Simulation summary

We ran r2SCAN+rVV10 on Y-doped layered hexagonal Al0.75Sc0.25N (8.33% of cation sites, layers held flat) (clamped to the wurtzite phase's (0001) plane at 0% biaxial strain, one quasi-random Al32Sc12Y4N48 cell) (remark: the same calculation in HSE06 missed its lab check) and found that its computed E_gap (counting any defect levels) is 1.83 eV. We ran r²SCAN on m-Hf0.5Zr0.5O2 (P21/c) (clamped to the polar phase's (111) plane at -1% biaxial strain, in its own lowest orientation, one quasi-random Hf16Zr16O64 cell) (remark: not checked against measurements; the monoclinic phase is strongly distorted) and found that its computed E_gap is 4.81 eV. We ran LDA on HfO2 in space group Pca2₁ (No. 29) ((011) film at 0% biaxial strain) (remark: not checked against measurements) and found that its computed E_gap is 4.37 eV. When polar orthorhombic (Pca21) Hf0.5Zr0.5O2 with La on 12.5% of the cation sites and compensating vacancies on 3.12% of the O sites (stress-free, one quasi-random Hf14Zr14La4O62 cell) is calculated with LDA (remark: not checked against measurements), the computed E_gap (counting any defect levels) is 3.66 eV. We ran r²SCAN on Ga-doped layered hexagonal Al0.75Sc0.25N (8.33% of cation sites, layers held flat) (clamped to the wurtzite phase's (0001) plane at 0% biaxial strain, one quasi-random Al32Sc12Ga4N48 cell) (remark: the same calculation in HSE06 missed its lab check) and found that its computed E_gap (counting any defect levels) is 2.16 eV. We ran HSE06 on Sb-doped monoclinic HfO2 (P21/c) with Sb on 18.8% of cation sites and charge-compensating vacancies on 4.69% of O sites (stress-free, one quasi-random Hf26Sb6O61 cell) (remark: not checked against measurements) and found that its computed E_gap (counting any defect levels) is 3.01 eV. When Pca2₁ HfO2 with 6.25% Si on the cation sites (clamped to the polar phase's (111) plane at +2% biaxial strain, in its own lowest orientation, one quasi-random Hf30Si2O64 cell) is calculated with PBEsol (remark: not checked against measurements; the best-oriented polar phase is strongly distorted), the computed E_gap (counting any defect levels) is 4.26 eV. When wurtzite Ga0.75Sc0.25N with B on 4.17% of the cation sites (stress-free, one quasi-random Ga34Sc12B2N48 cell, uniform polarization reversal through the layered hexagonal structure) is calculated with HSE06 on r2SCAN+rVV10 geometries, the computed E_gap (at the transition state) is 2.81 eV.